Simulation summary

We ran GW (G0W0 from r2SCAN) on Pb5S2SeTe2 (I4mm) and found that its reflectance at 589 nm is 47.91 %, its refractive index at 589 nm is 5.030, its extinction coefficient at 589 nm is 1.505, its refractive index at 193 nm is 1.106 and its extinction coefficient at 193 nm is 1.677.

We ran r²SCAN on LaHfSbO6 (P312) (remark: doubtful) and found that its hole mass (harmonic mean over directions) is 3.427 m_e.

We ran PET-OMat-S+D3(BJ) (machine-learned potential) on BiSe2 (bismuth diselenide) (P-1) and found that its volume is 28.5 Å³ per atom.

We ran PET-OMat-S (machine-learned potential) on TiMo4Ge3 (I4/mmm) and found that its elastic constant C44 is 75.16 GPa, its Poisson's ratio (Hill average) is 0.358, its longitudinal speed of sound in a polycrystal is 5.340 km/s, its transverse speed of sound in a polycrystal is 2.510 km/s and its elastic Debye temperature is 338.4 K.